| compound | symmetry | case | method | remark | result |
|---|---|---|---|---|---|
| SrCuSi | I41md | - | DFT-r2SCAN | - | DOS near EF (about ±0.2 eV) 0.458 states/eV per atom |
| Ti4ZnC2P | P-6m2 | - | r²SCAN+SOC | - | DOS near EF (about ±0.2 eV) 0.574 states/eV per atom |
| FeB-type TiSi | Pnma | -0.5% biaxial strain in the (001) plane | WC | - | DOS near EF (about ±0.2 eV) 0.312 states/eV per atom |
| Ga2AlP2As | P-3m1 | on the lattice of In2AlP2As | PBEsol+SOC | - | DOS near EF (about ±0.2 eV) 0.494 states/eV per atom |
| Sc4PdAg3 | P4/mmm | - | r²SCAN+SOC | - | DOS near EF (about ±0.2 eV) 0.719 states/eV per atom |
| TaNb6Zn | Pm-3 | - | BLYP | - | DOS near EF (about ±0.2 eV) 1.240 states/eV per atom |
| Ga2Al2N3Sb | P3m1 | at p = 5 GPa | DFT (LDA) | - | DOS near EF (about ±0.2 eV) 0.154 states/eV per atom |
| Mg6IrAg2 | P-3m1 | - | BEEF-vdW | - | DOS near EF (about ±0.2 eV) 0.390 states/eV per atom |
| SrMgZnAl2 | I-4m2 | same cell size and shape as SrMgZnGa2 | DFT-r2SCAN | - | DOS near EF (about ±0.2 eV) 0.393 states/eV per atom; direction-averaged Drude plasma frequency 5.484 eV; in-plane Drude plasma frequency 5.072 eV; c-axis Drude plasma frequency 6.226 eV; directionally averaged resistivity–mean free path product 13.87 10⁻¹⁶ Ω m²; bulk resistivity × MFP, basal plane 15.67 10⁻¹⁶ Ω m² |
| Cr2Fe | Cmcm | - | r²SCAN+SOC | - | DOS near EF (about ±0.2 eV) 0.775 states/eV per atom; largest on-site spin moment 2.466 μ_B; maximum on-site orbital magnetic moment (absolute value) 0.039 μ_B |
| TiPdIn | P63/mmc | - | DFT-HSE06 | - | DOS near EF (about ±0.2 eV) 0.505 states/eV per atom |
| Ru2Al3 | I4/mmm | -4.5% biaxial strain in the (110) plane, other dimensions held | DFT-r2SCAN | - | DOS near EF (about ±0.2 eV) 0.215 states/eV per atom; E_strain 92.34 meV/atom; mean in-plane stress σ∥ (positive = tensile) -27.50 GPa |
| LaCuAl3 | I4mm | - | BLYP | - | DOS near EF (about ±0.2 eV) 0.312 states/eV per atom |
| FePdNi | I4mm | - | DFT-HSE06 | - | DOS near EF (about ±0.2 eV) 0.499 states/eV per atom; DOS spin polarization near EF -58.11 %; C11 58.62 GPa; C12 161.2 GPa; C13 114.4 GPa; C33 197.2 GPa |
| Ba4MgSn | P4/mmm | - | SCAN+rVV10 | - | DOS near EF (about ±0.2 eV) 0.709 states/eV per atom |
| SrHg3Ga | I4mm | uniaxial strain ε = +0.75% along [100] | DFT-PBEsol | - | DOS near EF (about ±0.2 eV) 0.425 states/eV per atom; E_strain 0.194 meV/atom; applied uniaxial stress (σ > 0 for tension) 0.344 GPa |
| rhombohedral elemental bismuth | R-3m | - | r²SCAN+rVV10 | - | DOS near EF (about ±0.2 eV) 0.067 states/eV per atom |
| Ge5Sn3 | P-4m2 | - | DFT-HSE06 | - | DOS near EF (about ±0.2 eV) 0.019 states/eV per atom |
| HfTi2Cu3 | P-3m1 | same cell size and shape as HfTi2Zn3 | DFT (LDA) | - | DOS near EF (about ±0.2 eV) 1.311 states/eV per atom; DOS spin polarization near EF 4.33 %; largest on-site spin moment 0.544 μ_B |
| B4N3As | P3m1 | under biaxial strain of +2.4% in the (0001) plane, other dimensions fixed | BLYP | - | DOS near EF (about ±0.2 eV) 0.074 states/eV per atom; E_strain 14.15 meV/atom; mean in-plane stress σ∥ (positive = tensile) 11.32 GPa |
| Nb2AsP | Imm2 | - | BEEF-vdW | - | DOS near EF (about ±0.2 eV) 0.189 states/eV per atom; mean Fermi speed 3.224 10⁵ m/s |
| MnFe7N2 | I4/mmm | - | DFT-PBEsol | not the ground state | DOS near EF (about ±0.2 eV) 1.229 states/eV per atom; DOS spin polarization near EF -31.72 %; largest on-site spin moment 2.990 μ_B |
| WMo | Fd-3m | - | GAM | - | DOS near EF (about ±0.2 eV) 0.506 states/eV per atom; energy relative to the Cmmm phase -0.19 meV/atom |
| AlB2-type niobium diboride | P6/mmm | [11-20], [0001] shear strain component = +1.2% | DFT-HSE06 | - | DOS near EF (about ±0.2 eV) 0.282 states/eV per atom; mean Fermi speed 9.848 10⁵ m/s; E_strain 0.878 meV/atom; τ_shear 2.754 GPa |